Calculated properties

| crystal | symmetry | system | theory | remark | result | lab value |
|---|---|---|---|---|---|---|
| Li4InO2 | P-3m1 | - | DFT (r2SCAN) | - | atomic volume 11.5 A^3/atom | - |
| AsFeOSr | Imm2 | - | DFT (r2SCAN) | - | magnetic moment 0.00 μB/atom | - |
| CrMoN₅Sc₂ | C2/m | - | DFT (r2SCAN) | - | magnetic moment 0.00 μB/atom | - |
| O₃ScSi | P2₁/c | - | DFT (r2SCAN) | - | crystallographic density Dx 3.42 g cm⁻³; E_compound − E_competing phases 44 meV per atom; cohesive energy of the solid 6.72 eV atom⁻¹ | - |
| Te₅Ti₄ | C2/m | - | r2SCAN+rVV10 | - | crystallographic density Dx 6.18 g cm⁻³; E_compound − E_competing phases 12 meV per atom; cohesive energy of the solid 4.43 eV atom⁻¹; DOS at EF 0.52 per eV per atom | - |
| Fe₂IrNi₂ | Pmmm | - | DFT (r2SCAN) | - | magnetic moment 0.98 μB/atom | - |
| C₂Hf₂NTa | P6₃/mmc | (101̄4) facet | DFT (r2SCAN) | - | workfunction 3.76 eV | - |
| AgBi₂GaNa₂ | P3m1 | - | r2SCAN+rVV10 | - | compression modulus 40 GPa | - |
| Cs₈Pb₃S₄Sn₂ | P1 | - | r2SCAN+rVV10 | - | heat of formation -0.86 eV atom⁻¹ | - |
| HfO₅SnZr | R3̄m | - | r2SCAN+rVV10 | - | magnetic moment 0.00 μB/atom | - |
| BNiSb₂ | P2/m | - | r2SCAN+rVV10 | - | crystallographic density Dx 7.27 g cm⁻³; E_compound − E_competing phases 162 meV per atom; cohesive energy of the solid 4.19 eV atom⁻¹; DOS at EF 0.32 per eV per atom | - |
| CoGa₄Pd₇ | Pm | - | DFT (r2SCAN) | - | compression modulus 162 GPa | - |
| SiTa₃ | I4̄ | - | DFT (r2SCAN) | - | crystallographic density Dx 14.09 g cm⁻³; E_compound − E_competing phases 27 meV per atom; cohesive energy of the solid 7.59 eV atom⁻¹; DOS at EF 0.52 per eV per atom | SiTa3 (PTi3 type, P42/n): density 14.11 g/cm³ |
| Ni9N | R3 | - | DFT (r2SCAN) | the magnetic order is undecided | magnetic moment 0.33 μB/atom | - |
| VCr2Cu | P21/m | - | DFT (r2SCAN) | - | crystallographic density Dx 7.15 g cm⁻³; E_compound − E_competing phases 13 meV per atom; cohesive energy of the solid 3.87 eV atom⁻¹; DOS at EF 0.47 per eV per atom | - |
| Ru3AlSb4 | P2/m | - | r2SCAN+rVV10 | - | atomic volume 19.4 A^3/atom | - |
| Ag₄BaHf | Cmmm | - | DFT (r2SCAN) | - | calculated band gap 0.00 eV | - |
| N₁₃Ti₇V₆ | R3̄ | - | DFT (r2SCAN) | - | atomic volume 9.3 A^3/atom | - |
| Mo₂O₅Sr | Cm | - | DFT (r2SCAN) | - | magnetic moment 0.00 μB/atom | - |
| CaNi₃Se₄ | R3̄m | - | DFT (r2SCAN) | - | calculated smallest direct gap 0.88 eV | - |
| Ge₂NbTi₃ | Pm | - | DFT (r2SCAN) | - | crystallographic density Dx 6.46 g cm⁻³; E_compound − E_competing phases -4 meV per atom; cohesive energy of the solid 5.37 eV atom⁻¹; DOS at EF 0.31 per eV per atom | - |
| CCuPd | P3 | - | DFT (r2SCAN) | - | magnetic moment 0.00 μB/atom | - |
| Be₂N₂OSi | C2 | - | DFT (r2SCAN) | - | magnetic moment 0.00 μB/atom | - |
| Al₂MgTe₄ | I4̄ | - | hybrid DFT (HSE06) | - | calculated band gap 2.93 eV | - |